When CuAlSnS4 (Imma, No. 74) is calculated with Boltzmann equation in r2SCAN+rVV10, the share of the lattice thermal conductivity that is tunnelling between modes in r2SCAN with dispersion forces at 300 K is 3.50 %, the ratio of the best direction's lattice thermal conductivity to the worst's at 300 K by the Boltzmann equation in r2SCAN is 1.12, the lattice thermal conductivity in its worst direction at 300 K by the Boltzmann equation in r2SCAN is 6.75 W/(m K), the mean width of the phonons, as a share of their frequency, in r2SCAN with dispersion forces at 300 K is 2.2 % and the mean lattice thermal conductivity at 300 K by the Boltzmann equation in r2SCAN is 7.18 W/(m K).

We ran Boltzmann equation in r2SCAN+rVV10 on Ba4Bi2O (I4mm) and found that its share of the lattice thermal conductivity that is tunnelling between modes in r2SCAN with dispersion forces at 300 K is 7.25 %, its ratio of the best direction's lattice thermal conductivity to the worst's at 300 K by the Boltzmann equation in r2SCAN is 2.04, its lattice thermal conductivity in its worst direction at 300 K by the Boltzmann equation in r2SCAN is 0.79 W/(m K), its mean width of the phonons, as a share of their frequency, in r2SCAN with dispersion forces at 300 K is 3.4 % and its mean lattice thermal conductivity at 300 K by the Boltzmann equation in r2SCAN is 1.34 W/(m K).

When Ba2Cu2ThSe5 (C2/m) is calculated with Boltzmann equation in r2SCAN+rVV10, the share of the lattice thermal conductivity that is tunnelling between modes in r2SCAN with dispersion forces at 300 K is 6.42 %, the ratio of the best direction's lattice thermal conductivity to the worst's at 300 K by the Boltzmann equation in r2SCAN is 1.76, the lattice thermal conductivity in its worst direction at 300 K by the Boltzmann equation in r2SCAN is 1.45 W/(m K), the mean width of the phonons, as a share of their frequency, in r2SCAN with dispersion forces at 300 K is 2.6 % and the mean lattice thermal conductivity at 300 K by the Boltzmann equation in r2SCAN is 1.84 W/(m K).

We ran Boltzmann equation in r2SCAN+rVV10 on chalcopyrite MgSiP2 (I-42d) and found that its share of the lattice thermal conductivity that is tunnelling between modes in r2SCAN with dispersion forces at 300 K is 0.98 %, its ratio of the best direction's lattice thermal conductivity to the worst's at 300 K by the Boltzmann equation in r2SCAN is 1.05, its lattice thermal conductivity in its worst direction at 300 K by the Boltzmann equation in r2SCAN is 24.73 W/(m K), its mean width of the phonons, as a share of their frequency, in r2SCAN with dispersion forces at 300 K is 0.6 % and its mean lattice thermal conductivity at 300 K by the Boltzmann equation in r2SCAN is 25.47 W/(m K).

When SnGeTe2 (Pm, No. 6) is calculated with Boltzmann equation in r2SCAN+rVV10, the share of the lattice thermal conductivity that is tunnelling between modes in r2SCAN with dispersion forces at 300 K is 3.65 %, the ratio of the best direction's lattice thermal conductivity to the worst's at 300 K by the Boltzmann equation in r2SCAN is 1.41, the lattice thermal conductivity in its worst direction at 300 K by the Boltzmann equation in r2SCAN is 2.08 W/(m K), the mean width of the phonons, as a share of their frequency, in r2SCAN with dispersion forces at 300 K is 2.4 % and the mean lattice thermal conductivity at 300 K by the Boltzmann equation in r2SCAN is 2.44 W/(m K).

We ran Boltzmann equation in r2SCAN+rVV10 on Cu2CdGeTe2S2 (C2) and found that its share of the lattice thermal conductivity that is tunnelling between modes in r2SCAN with dispersion forces at 300 K is 1.93 %, its ratio of the best direction's lattice thermal conductivity to the worst's at 300 K by the Boltzmann equation in r2SCAN is 1.18, its lattice thermal conductivity in its worst direction at 300 K by the Boltzmann equation in r2SCAN is 3.59 W/(m K), its mean width of the phonons, as a share of their frequency, in r2SCAN with dispersion forces at 300 K is 2.1 % and its mean lattice thermal conductivity at 300 K by the Boltzmann equation in r2SCAN is 4.00 W/(m K).

We ran Boltzmann equation in r2SCAN+rVV10 on NaCl-type MnTe and found that its share of the lattice thermal conductivity that is tunnelling between modes in r2SCAN with dispersion forces at 300 K is 4.16 % and its mean width of the phonons, as a share of their frequency, in r2SCAN with dispersion forces at 300 K is 5.0 %.

When Gd2Ni2Cl (P-6m2, No. 187) is calculated with Boltzmann equation in r2SCAN+rVV10, the share of the lattice thermal conductivity that is tunnelling between modes in r2SCAN with dispersion forces at 300 K is 6.66 % and the mean width of the phonons, as a share of their frequency, in r2SCAN with dispersion forces at 300 K is 4.3 %.

We ran Boltzmann equation in r2SCAN+rVV10 on K2Zn5As4 (Cmcm, No. 63) and found that its share of the lattice thermal conductivity that is tunnelling between modes in r2SCAN with dispersion forces at 300 K is 18.47 %, its ratio of the best direction's lattice thermal conductivity to the worst's at 300 K by the Boltzmann equation in r2SCAN is 1.26, its lattice thermal conductivity in its worst direction at 300 K by the Boltzmann equation in r2SCAN is 1.33 W/(m K), its mean width of the phonons, as a share of their frequency, in r2SCAN with dispersion forces at 300 K is 4.5 % and its mean lattice thermal conductivity at 300 K by the Boltzmann equation in r2SCAN is 1.54 W/(m K).

When MgCd2Se3 (Imm2, No. 44) is calculated with Boltzmann equation in r2SCAN+rVV10, the share of the lattice thermal conductivity that is tunnelling between modes in r2SCAN with dispersion forces at 300 K is 1.63 %, the ratio of the best direction's lattice thermal conductivity to the worst's at 300 K by the Boltzmann equation in r2SCAN is 1.33, the lattice thermal conductivity in its worst direction at 300 K by the Boltzmann equation in r2SCAN is 4.22 W/(m K), the mean width of the phonons, as a share of their frequency, in r2SCAN with dispersion forces at 300 K is 1.8 % and the mean lattice thermal conductivity at 300 K by the Boltzmann equation in r2SCAN is 4.93 W/(m K).

We ran Boltzmann equation in r2SCAN+rVV10 on BaLaCuTe3 (Pnma, No. 62) and found that its share of the lattice thermal conductivity that is tunnelling between modes in r2SCAN with dispersion forces at 300 K is 15.21 %, its ratio of the best direction's lattice thermal conductivity to the worst's at 300 K by the Boltzmann equation in r2SCAN is 2.32, its lattice thermal conductivity in its worst direction at 300 K by the Boltzmann equation in r2SCAN is 0.76 W/(m K), its mean width of the phonons, as a share of their frequency, in r2SCAN with dispersion forces at 300 K is 3.1 % and its mean lattice thermal conductivity at 300 K by the Boltzmann equation in r2SCAN is 1.16 W/(m K).

When Ag2ZnIn2S5 (Cm, No. 8) is calculated with Boltzmann equation in r2SCAN+rVV10, the share of the lattice thermal conductivity that is tunnelling between modes in r2SCAN with dispersion forces at 300 K is 10.5 %, the ratio of the best direction's lattice thermal conductivity to the worst's at 300 K by the Boltzmann equation in r2SCAN is 2.10, the lattice thermal conductivity in its worst direction at 300 K by the Boltzmann equation in r2SCAN is 0.80 W/(m K), the mean width of the phonons, as a share of their frequency, in r2SCAN with dispersion forces at 300 K is 3.1 % and the mean lattice thermal conductivity at 300 K by the Boltzmann equation in r2SCAN is 1.15 W/(m K).